amorphous indium-zinc oxide (1:1 In:Zn), nearest metal to an H on metal at an O vacancy holding one H (charge -1; with two electrons trapped on metals) by r2SCAN ΔSCF (remark: not checked against measurements; a learned potential made the glass; most sites may ionize in a larger cell; some sites aren't minima in HSE06; most sites are probably less stable than at charge +1) → intersite spread in the chemical shift of the In 3d photoelectron binding energy (1σ, restricted to the 5 sites where that atom is In) 0.30 eV, intersite spread in the chemical shift of the Zn 2p photoelectron binding energy (1σ, restricted to the 12 sites where that atom is Zn) 0.29 eV
amorphous indium-zinc oxide (2:1 In:Zn), nearest metal to an H on metal at an O vacancy holding two H (charge +2) by LAK ΔSCF on r2SCAN geometries (remark: not checked against measurements; a learned potential made the glass; some sites include a lasting rearrangement of the glass) → intersite spread in the chemical shift of the In 3d photoelectron binding energy (1σ, restricted to the 6 sites where that atom is In) 0.25 eV
amorphous InGaZnO_x (In/Ga/Zn molar ratio 1/1/4), metal atom (of those within 4 Å) whose 1s level changes most at an O vacancy (charge +2) by r2SCAN ΔSCF (remark: not checked against measurements; a learned potential made the glass; some sites include a lasting rearrangement of the glass) → intersite spread in the chemical shift of the In 3d photoelectron binding energy (1σ, restricted to the 6 sites where that atom is In) 0.15 eV, intersite spread in the chemical shift of the Zn 2p photoelectron binding energy (1σ, restricted to the 17 sites where that atom is Zn) 0.27 eV
amorphous InGaZnO_x (In/Ga/Zn molar ratio 3/1/1), metal with a share of the trapped electrons at interstitial H (charge -1; with two electrons trapped on metals) by LAK ΔSCF on r2SCAN geometries (remark: not checked against measurements; a learned potential made the glass; most sites may ionize in a larger cell; some sites aren't minima in HSE06; most sites include a lasting rearrangement of the glass; most sites are probably less stable than at charge +1) → intersite spread in the chemical shift of the In 3d photoelectron binding energy (1σ, restricted to the 38 sites where that atom is In) 0.26 eV
a-InGaZnO4, metal with a share of the trapped electrons at an O vacancy holding one H (charge -1; with two electrons trapped on metals) by HSE06 ΔSCF on r2SCAN geometries (remark: not checked against measurements; a learned potential made the glass; most sites may ionize in a larger cell; some sites aren't minima in HSE06; some sites include a lasting rearrangement of the glass; most sites are probably less stable than at charge +1) → intersite spread in the chemical shift of the In 3d photoelectron binding energy (1σ, restricted to the 50 sites where that atom is In) 0.36 eV